At the r²SCAN level, SnP4O12 (space group No. 60) shows an effective mass of holes in the c direction of 8.7 m₀, a hole eff. mass (a direction) of 14 m₀ and a hole effective mass along b of 33 m₀.

At the r²SCAN level, NiAu2Zn (space group P4mm) shows an interband ε_2 at 0.5 eV of 90, an interband ε_2 at 0.75 eV of 33, an interband ε_2 at 1 eV of 23, an interband ε_2 at 1.25 eV of 18, an interband ε_2 at 1.5 eV of 15 and an interband ε_2 at 2 eV of 14.